crystal; case; functional; remark; nuclear quadrupole coupling constant C_Q of ⁷¹Ga [MHz]; electric-field-gradient (EFG) asymmetry η
InGaZnO4 in a low-density amorphous state at 5.24 g/cm³; "Ga atom (bonded to 4 O; 3.85 Å from the defect) at interstitial H (charge -1; as a hydroxyl; nearest metals Ga at 2.3 Å, Zn at 2.6 Å, Ga at 2.7 Å, Ga at 3.0 Å and In at 3.6 Å)"; r2SCAN; "such values missed their lab check; a learned potential made the glass; metals trap two of the electrons, and in HSE06 such forms are almost never as stable as charge +1"; -12.6; 0.78